ZnVP2O7 (P-1) by r2SCAN+U shifted to the HSE06 gap -> 589 nm refractive index for polarization 34° off the c-axis 1.71, index of refraction at 51° to the a-axis for a wavelength of 589 nm 1.73, 589 nm refractive index along an indicatrix axis inclined at 28° to b 1.75
BaCeO3 (Imma) by r2SCAN shifted to the HSE06 gap -> refractive index along the a axis at 589 nm 2.10, refractive index n along [010] at λ = 589 nm 2.12, c-axis refractive index at 589 nm 2.13
K3GdGe3O8(OH)2 (Pnma) by r2SCAN shifted to the HSE06 gap -> refractive index along the a axis at 589 nm 1.67, refractive index n along [010] at λ = 589 nm 1.63, c-axis refractive index at 589 nm 1.66
AgHgGaBr4 (I-4) by r2SCAN+rVV10 shifted to the HSE06 gap -> ordinary refractive index at 589 nm 2.23, c-axis refractive index at 589 nm 2.51
Rb2NaUCl8 (P2/m) by r2SCAN+U shifted to the HSE06 gap -> c-axis refractive index at 589 nm 1.66, refractive index at 589 nm normal to the bc plane 1.67, refractive index n along [010] at λ = 589 nm 1.70
barium tin oxide (BaSnO3) (P21/c) by r2SCAN shifted to the HSE06 gap -> 589 nm refractive index for polarization 21° off the c-axis 1.97, refractive index n along [010] at λ = 589 nm 2.00, index of refraction at 14° to the a-axis for a wavelength of 589 nm 2.01 [experimental value: BaSnO3 (cubic perovskite, Pm-3m): refractive index = 2.2 (single crystal, at 400 nm)]
SO3 (Ama2) by r2SCAN+rVV10 shifted to the HSE06 gap -> refractive index along the a axis at 589 nm 1.63, refractive index n along [010] at λ = 589 nm 1.69, c-axis refractive index at 589 nm 1.68
Ba(NH3)2S2 (P-1) by r2SCAN+rVV10 shifted to the HSE06 gap -> 589 nm refractive index along an indicatrix axis inclined at 28° to b 1.90, index of refraction at 29° to the a-axis for a wavelength of 589 nm 1.91, refractive index at 589 nm approximately along c* 2.06
Sr2Pb2GdCu3O8 (P4/mmm) by r2SCAN shifted to the HSE06 gap -> ordinary refractive index at 589 nm 2.77, c-axis refractive index at 589 nm 2.49
BaAcNpN4 (I4mm) by r2SCAN shifted to the HSE06 gap -> ordinary refractive index at 589 nm 3.65, c-axis refractive index at 589 nm 3.25
Rb5GeP3 (Pnma) by r2SCAN+rVV10 shifted to the HSE06 gap -> refractive index along the a axis at 589 nm 3.12, refractive index n along [010] at λ = 589 nm 2.25, c-axis refractive index at 589 nm 3.17
In2SnS4 (Pnma) by r2SCAN shifted to the HSE06 gap -> refractive index along the a axis at 589 nm 3.29, refractive index n along [010] at λ = 589 nm 3.40, c-axis refractive index at 589 nm 3.36
Li2GeAt4 (C2/m) by r2SCAN+rVV10 shifted to the HSE06 gap -> refractive index at 589 nm approximately along c* 3.02, refractive index n along [010] at λ = 589 nm 3.18, index of refraction at 7° to the a-axis for a wavelength of 589 nm 3.25
CsSn2Cl5 (I4/mcm) by r2SCAN+rVV10 shifted to the HSE06 gap -> ordinary refractive index at 589 nm 2.12, c-axis refractive index at 589 nm 2.03
K3Cr(CO3)(PO4) (P21/m) by r2SCAN+U shifted to the HSE06 gap -> refractive index n along [010] at λ = 589 nm 1.56, index of refraction at 13° to the a-axis for a wavelength of 589 nm 1.61, 589 nm refractive index for polarization 15° off the c-axis 1.62
BaPb2S3 (Immm) by r2SCAN shifted to the HSE06 gap with spin–orbit coupling -> refractive index along the a axis at 589 nm 3.68, refractive index n along [010] at λ = 589 nm 4.03, c-axis refractive index at 589 nm 3.58